{"compound": "rhombohedral MgCdSn2O6", "space_group": "R3", "method": "DFT (PBE)", "hole effective mass (harmonic mean over directions) [m0]": 2.336}